DFT results

Ca2As3 (No. 13) by r2SCAN shifted to the HSE06 gap -> calculated onset above band gap 0.41 eV, onset of direct absorption at 10 per μm 1.44 eV, direct absorption at 589 nm 33 per μm, efficiency of an ideal solar cell 0.5 μm thick by direct absorption 15.9 %
Tl2CuCdCl6 (No. 87) by r2SCAN+rVV10 shifted to the HSE06 gap -> calculated onset above band gap 0.00 eV, onset of direct absorption at 10 per μm 2.47 eV, direct absorption at 589 nm 0.00 per μm, efficiency of an ideal solar cell 0.5 μm thick by direct absorption 18.3 %
Tl3ScNp2Te6 (No. 12) by r2SCAN+rVV10 shifted to the HSE06 gap -> calculated onset above band gap 0.51 eV, onset of direct absorption at 10 per μm 1.76 eV, direct absorption at 589 nm 17 per μm, efficiency of an ideal solar cell 0.5 μm thick by direct absorption 18.8 %
Ba2HoInSe5 (No. 36) by r2SCAN+rVV10 shifted to the HSE06 gap (remark: 4f levels left out) -> calculated onset above band gap 0.13 eV, onset of direct absorption at 10 per μm 3.45 eV, direct absorption at 589 nm 0.41 per μm, efficiency of an ideal solar cell 0.5 μm thick by direct absorption 17.9 %
Li2EuGeSe2S2 (No. 5) by r2SCAN shifted to the HSE06 gap -> calculated onset above band gap 0.06 eV, onset of direct absorption at 10 per μm 2.84 eV, direct absorption at 589 nm 2.4 per μm, efficiency of an ideal solar cell 0.5 μm thick by direct absorption 20.0 %
V2O3 (P-1) by r2SCAN+U shifted to the HSE06 gap -> calculated onset above band gap 0.06 eV, onset of direct absorption at 10 per μm 2.82 eV, direct absorption at 589 nm 0.00 per μm, efficiency of an ideal solar cell 0.5 μm thick by direct absorption 8.9 %
Na2Ta2SeS3 (No. 156) by r2SCAN shifted to the HSE06 gap -> calculated onset above band gap 0.81 eV, onset of direct absorption at 10 per μm 1.91 eV, direct absorption at 589 nm 22 per μm, efficiency of an ideal solar cell 0.5 μm thick by direct absorption 12.4 %
GeAs2Te4 (No. 62) by r2SCAN+rVV10 shifted to the HSE06 gap -> calculated onset above band gap 0.17 eV, onset of direct absorption at 10 per μm 1.12 eV, direct absorption at 589 nm 92 per μm, efficiency of an ideal solar cell 0.5 μm thick by direct absorption 24.6 %
BaSb2S4 (No. 14) by r2SCAN+rVV10 shifted to the HSE06 gap -> calculated onset above band gap 0.15 eV, onset of direct absorption at 10 per μm 2.71 eV, direct absorption at 589 nm 0.00 per μm, efficiency of an ideal solar cell 0.5 μm thick by direct absorption 14.7 %
Rb2NpNb3O12 (R-3m) by r2SCAN shifted to the HSE06 gap -> calculated onset above band gap 0.89 eV, onset of direct absorption at 10 per μm 3.84 eV, direct absorption at 589 nm 0.00 per μm, efficiency of an ideal solar cell 0.5 μm thick by direct absorption 1.5 %
CdIrTeO6 (P-31c) by r2SCAN shifted to the HSE06 gap -> calculated onset above band gap 0.05 eV, onset of direct absorption at 10 per μm 1.65 eV, efficiency of an ideal solar cell 0.5 μm thick by direct absorption 25.5 %
CaCr4(PO4)4 (No. 1) by r2SCAN+U shifted to the HSE06 gap -> calculated onset above band gap 0.58 eV, onset of direct absorption at 10 per μm 2.85 eV, direct absorption at 589 nm 0.00 per μm, efficiency of an ideal solar cell 0.5 μm thick by direct absorption 6.8 %